At the r²SCAN + spin-orbit coupling level, BaIn2As2 in P2/m (remark: The undoped crystal's own electrons and holes change the coefficient by 10 μV/K or more up to 10¹⁸ per cm³ at 600 K and up to 10¹⁹ at 900 K, and the second set's often at heavier doping and lower temperature too. Those values hang on the gap, and on giving electrons and holes the same relaxation time. r2SCAN usually makes a gap too narrow. HSE06 gives these bands a gap of 0.67 eV) shows a S (undoped, highest-σ direction, 300 K) of -138 μV/K, a S (undoped, highest-σ direction, 600 K) of -99 μV/K, a S (undoped, highest-σ direction, 900 K) of -55 μV/K, a zero-doping Seebeck coefficient at room temperature in the second most conductive principal direction of -640 μV/K, a zero-doping Seebeck coefficient at 600 K in the second most conductive principal direction of -337 μV/K and a zero-doping Seebeck coefficient at 900 K in the second most conductive principal direction of -242 μV/K.
According to HSE06 + spin-orbit coupling, SrCaZnAsP in Cmc2_1 has an undoped a-axis Seebeck coefficient at 900 K of -477 μV/K, an intrinsic Sbb(900 K) of 234 μV/K and a thermopower S (undoped, c direction, 900 K) of 144 μV/K.
According to HSE06 + spin-orbit coupling, InGeSe3 in P-31m has a S_undoped(900 K) of -527 μV/K.
At the HSE06 + spin-orbit coupling level, Cu2HgSiTe3Se in Cm shows a S_undoped(300 K) of -240 μV/K, a S_undoped(600 K) of -201 μV/K and a S_undoped(900 K) of -167 μV/K.
According to r²SCAN + spin-orbit coupling, Cu2InAlTe4 in I-4 (remark: The undoped crystal's own electrons and holes change the coefficient by 10 μV/K or more up to 10¹⁸ per cm³ at 900 K, and the second set's often at heavier doping and lower temperature too. Those values hang on the gap, and on giving electrons and holes the same relaxation time. r2SCAN usually makes a gap too narrow. HSE06 gives these bands a gap of 1.34 eV) has an undoped a-axis Seebeck coefficient at 600 K of -337 μV/K, an undoped a-axis Seebeck coefficient at 900 K of -209 μV/K, a thermopower S (undoped, c direction, 600 K) of -179 μV/K and a thermopower S (undoped, c direction, 900 K) of -36 μV/K.
At the HSE06 + spin-orbit coupling level, ruarsite (RuAsS) in P2_1/c shows a S_undoped(900 K) of 255 μV/K.
At the r²SCAN + spin-orbit coupling level, Hf2TlC MAX phase (remark: The undoped crystal's own electrons and holes change the coefficient by 10 μV/K or more up to 10²¹ per cm³ at 300 K, up to 10²¹ at 600 K and up to 10²¹ at 900 K, and the second set's often at heavier doping and lower temperature too. Those values hang on the overlap, and on giving electrons and holes the same relaxation time. r2SCAN can close a real gap. HSE06 gives these bands no gap) shows a S_undoped(300 K) of 7 μV/K, a S_undoped(600 K) of 12 μV/K and a S_undoped(900 K) of 16 μV/K.
According to HSE06 + spin-orbit coupling, CuScTe2 in C2/m has a S (undoped, highest-σ direction, 300 K) of 646 μV/K, a S (undoped, highest-σ direction, 600 K) of -41 μV/K, a S (undoped, highest-σ direction, 900 K) of -43 μV/K, a zero-doping Seebeck coefficient at room temperature in the second most conductive principal direction of -114 μV/K, a zero-doping Seebeck coefficient at 600 K in the second most conductive principal direction of 375 μV/K and a zero-doping Seebeck coefficient at 900 K in the second most conductive principal direction of 84 μV/K.